formula, case, method, remark, (+1/0) charge transition level above the VBM of 4H-SiC [eV], (0/-1) charge transition level above the VBM of 4H-SiC [eV]
"H interstitial near the polar-face interfaces of SiO2 on 4H-SiC, model 3", "4.7 Å into the 4H-SiC from interface 2, the C face, (000-1), of 4H-SiC against SiO2, bonded to 1 C at charge +1, bonded to 3 Si at charge -1", TASK, one site in one model; a metastable level in HSE06; the same calculation in HSE06 missed its lab check, 2.23, 0.87